Computed values

Compound  Symmetry  Method  Result
Ag1 Cr4 Mn1 S8  F-43m, no. 216  r2SCAN meta-GGA  g(EF) 0.34 per eV per atom
Al(SH)Se  Cm  r2SCAN+rVV10  average Bader volume of Al 6.1 Å^3; average Bader volume of H 5.8 Å^3; average Bader volume of Se 37.6 Å^3; average Bader volume of S 31.4 Å^3
alpha-AgVO3  C2/c  r2SCAN meta-GGA  stiffness matrix element C46 -5.4 GPa
Mg3Mn3O4(BO3)2  P1  HSE06 hybrid DFT  computed Eg^dir 2.04 eV